Computed values

| formula | system | functional | remark | result |
|---|---|---|---|---|
| second reaction intermediate (IM2) in the aqueous-phase Ga–As scission of the GaAs model cluster Ga(OH)2(H2O)-AsH2 by HF | 4 further explicit waters, etchant at 1 mol/L, a path on which the metal first binds the new group; at this point: with the bond whole and a new group other than water on the metal | B3LYP-D4/C-PCM | - | internuclear distance of the scissile Ga–As bond to the leaving group 2.786 Å; Ga-F bond length (entering group) 1.836 Å; angle θ between the newly formed bond and the bond to the leaving group (LG) 86 degrees |
| hydroxylated anatase TiO2(001), with 4.7 terminal OH per nm² | surface Ti atom (bonded to 6 O; 1.5 Å below the adsorbate-free surface's top heavy atom) beside intact adsorbed ClF3, coverage 0.78 per nm² | r2SCAN ΔSCF on r2SCAN+rVV10 geometries | its lab check passed, but had no case like this; the real surface's full reconstruction is left out; partly dissociated, with a bond stretched by over 18%; less sure for a transition metal in a compound | XPS chemical shift of Ti 2p3/2 from the substrate component -0.04 eV; initial-state contribution to the Ti 2p3/2 core-level shift relative to the substrate peak -0.32 eV; final-state relaxation term in BE(Ti 2p3/2) − BE(substrate Ti 2p3/2) 0.28 eV |